Computed values

Compound, Symmetry, System, Theory, Result
Ni2Cu2Zn3Sn, P-4m2, (112) surface, RPBE, adsorption energy of H by RPBE -0.17 eV
Fe40TiZn7(0 0 1) slab, Cm, -, RPBE, adsorption energy of H by RPBE -0.08 eV; adsorption energy of OH by RPBE -1.00 eV; adsorption energy of H less that of OH by RPBE 0.92 eV